Computed values

formula & space group & theory & result \\
\hline
CoNiZn$_4$ & Cmmm, orthorhombic & r2SCAN & occupation n_3d per Co atom 8.2; occupied Co 3d band centre relative to E$_F$ -1.56 eV; occupation n_3d per Ni atom 9.1; occupied Ni 3d band centre relative to E$_F$ -1.96 eV; occupation n_3d per Zn atom 10; occupied Zn 3d band centre relative to E$_F$ -7.14 eV \\
FeNb$_4$Se$_{20}$V$_3$ & Pm, monoclinic & r²SCAN+rVV10 & occupation n_3d per Fe atom 6.3; occupied Fe 3d band centre relative to E$_F$ -3.57 eV; occupation n_4d per Nb atom 4.0; occupation n_3d per V atom 3.8; occupied V 3d band centre relative to E$_F$ -2.11 eV; occupation n_4p per Se atom 4.3 \\
Cu$_5$ZnZr$_6$ & Immm, orthorhombic & r2SCAN & occupation n_4d per Zr atom 3.3; occupied Zr 4d band centre relative to E$_F$ -2.00 eV; occupation n_3d per Cu atom 9.6; occupied Cu 3d band centre relative to E$_F$ -3.37 eV; occupation n_3d per Zn atom 9.9; occupied Zn 3d band centre relative to E$_F$ -7.40 eV \\
Bi$_2$CsK$_4$Rb & P$\bar{6}$m2, hexagonal & r²SCAN+rVV10 & occupation n_5p per Cs atom 6.0; Cs 5p-band center vs. VBM (occupied states) -9.61 eV; occupation n_4p per Rb atom 6.0; Rb 4p-band center vs. VBM (occupied states) -12.30 eV; occupation n_3p per K atom 6.0; K 3p-band center vs. VBM (occupied states) -15.28 eV \\
BaIn$_3$Pt & P4/nmm, tetragonal & r2SCAN & occupation n_5p per Ba atom 5.9; occupied Ba 5p band centre relative to E$_F$ -13.76 eV; occupation n_5d per Pt atom 9.2; occupied Pt 5d band centre relative to E$_F$ -2.99 eV; occupation n_5s per In atom 1.2; occupied In 5s band centre relative to E$_F$ -5.46 eV \\
AlCa$_6$Cr$_3$O$_{24}$Si$_6$ & C2/c, monoclinic & r²SCAN+U & occupation n_2p per O atom 5.2; O 2p-band center vs. VBM (occupied states) -3.23 eV \\
Cd2EuSb2 & P-3m1 & r²SCAN+rVV10 & occupation n_5d per Eu atom 1.6; occupation n_4f per Eu atom 6.9; occupied Eu 4f band centre relative to E$_F$ -0.43 eV; occupation n_4d per Cd atom 10; occupied Cd 4d band centre relative to E$_F$ -9.76 eV; occupation n_5s per Sb atom 1.6 \\
Bi$_2$LaRh$_2$ & P2$_1$/m, monoclinic & r2SCAN & occupation n_6s per Bi atom 1.6; occupied Bi 6s band centre relative to E$_F$ -11.50 eV; occupation n_6p per Bi atom 3.2; occupied Bi 6p band centre relative to E$_F$ -3.49 eV \\
Ca$_5$Ni & Pnma, orthorhombic & r2SCAN & occupation n_3d per Ni atom 9.2; occupied Ni 3d band centre relative to E$_F$ -1.41 eV \\
Ca3Ni2Zn4 & C2/m & r2SCAN & occupation n_3d per Ni atom 9.1; occupied Ni 3d band centre relative to E$_F$ -1.54 eV; occupation n_3d per Zn atom 10; occupied Zn 3d band centre relative to E$_F$ -7.31 eV \\
Cl$_{13}$Mo$_6$Na & P$\bar{1}$, triclinic & r²SCAN+U+rVV10 & occupation n_4d per Mo atom 5.0; Mo 4d-band center vs. VBM (occupied states) -2.10 eV; occupation n_3p per Cl atom 5.3; Cl 3p-band center vs. VBM (occupied states) -3.05 eV \\
RhRuSb$_2$Sr & I$\bar{4}$m2, tetragonal & r2SCAN & occupation n_5p per Sb atom 3.6; occupied Sb 5p band centre relative to E$_F$ -4.05 eV \\
C$_2$Ca$_2$I & P$\bar{1}$, triclinic & r2SCAN & occupation n_2p per C atom 3.5; occupation n_5p per I atom 5.7; occupied I 5p band centre relative to E$_F$ -5.19 eV \\
TaIr2Cu & I4/mmm & r2SCAN & occupation n_5d per Ta atom 3.9; occupied Ta 5d band centre relative to E$_F$ -3.38 eV; occupation n_5d per Ir atom 8.0; occupied Ir 5d band centre relative to E$_F$ -3.06 eV; occupation n_3d per Cu atom 9.7; occupied Cu 3d band centre relative to E$_F$ -2.87 eV \\
La$_3$O$_2$Se$_2$ & C2/m, monoclinic & r2SCAN & occupation n_4p per Se atom 4.6; occupied Se 4p band centre relative to E$_F$ -4.03 eV \\
CuSi$_4$Zr$_2$ & Cmcm, orthorhombic & r2SCAN & occupation n_4d per Zr atom 3.4; occupied Zr 4d band centre relative to E$_F$ -2.55 eV; occupation n_3d per Cu atom 9.7; occupied Cu 3d band centre relative to E$_F$ -3.65 eV; occupation n_3p per Si atom 2.8; occupied Si 3p band centre relative to E$_F$ -3.45 eV \\
Na$_3$O$_8$P$_2$Tl & C2/m, monoclinic & r2SCAN & occupation n_2p per O atom 5.1; O 2p-band center vs. VBM (occupied states) -2.64 eV \\
C12H11ClN2O & P21 & r²SCAN+rVV10 & occupation n_2p per N atom 3.3; N 2p-band center vs. VBM (occupied states) -4.81 eV; occupation n_3p per Cl atom 5.1; Cl 3p-band center vs. VBM (occupied states) -2.91 eV \\
CoCuO$_6$Te & Pc, monoclinic & r²SCAN+U & occupation n_3d per Cu atom 8.9; Cu 3d-band center vs. VBM (occupied states) -5.16 eV; occupation n_3d per Co atom 7.0; Co 3d-band center vs. VBM (occupied states) -2.73 eV; occupation n_5s per Te atom 0.7; Te 5s-band center vs. VBM (occupied states) -10.12 eV \\
C$_6$H$_6$Cl$_2$N$_4$O$_2$ & P$\bar{1}$, triclinic & r²SCAN+rVV10 & occupation n_2p per C atom 2.2; C 2p-band center vs. VBM (occupied states) -5.46 eV; occupation n_1s per H atom 0.6; H 1s-band center vs. VBM (occupied states) -5.08 eV; occupation n_2p per O atom 4.4; O 2p-band center vs. VBM (occupied states) -3.41 eV \\
CuLa$_2$Zn$_7$ & P$\bar{4}$m2, tetragonal & r2SCAN & occupation n_3d per Zn atom 10; occupied Zn 3d band centre relative to E$_F$ -7.32 eV \\
Cr$_2$PPt$_8$ & P4/mmm, tetragonal & r2SCAN & occupation n_3d per Cr atom 4.8; occupied Cr 3d band centre relative to E$_F$ -2.09 eV; occupation n_5d per Pt atom 8.9; occupied Pt 5d band centre relative to E$_F$ -3.66 eV; occupation n_3p per P atom 3.5; occupied P 3p band centre relative to E$_F$ -6.41 eV \\
Ag8In2Sn & C2/m & r2SCAN & occupation n_5s per Sn atom 1.7; occupied Sn 5s band centre relative to E$_F$ -7.51 eV; occupation n_5p per Sn atom 3.2; occupied Sn 5p band centre relative to E$_F$ -3.35 eV \\
La6C3F2 & C2/m & r2SCAN & occupation n_2p per F atom 5.5; occupied F 2p band centre relative to E$_F$ -7.65 eV \\